Computed values

SiSe2 (silicon diselenide) (space group No. 194) was studied in DFT-LDA (remark: doubtful: it includes the strain energy of another functional's geometry), where its relative energy vs. the C2221 polymorph equals 274.3 meV atom⁻¹.